formula; functional; net spin moment [Bohr magnetons per atom]
tetragonal bilayer strontium ruthenate; LDA; 0.22